Computed values

Ag-Co-Al compound Ag5CoAl4 in P4/mmm, No. 123 / PBEsol / D(E) averaged from about 0.2 eV below to about 0.2 eV above EF 0.542 states/eV per atom / degree of spin polarisation around EF -35.37 % / largest local magnetic moment (spin contribution) 1.369 μB
delta-tungsten mononitride, under uniaxial strain of +1.5% in the [0001] direction / optB88-vdW / D(E) averaged from about 0.2 eV below to about 0.2 eV above EF 0.539 states/eV per atom / mean Fermi velocity ⟨vF⟩ 6.908 10⁵ m/s / E(ε) − E(0) 2.916 meV atom⁻¹ / uniaxial stress (tension positive) 6.769 GPa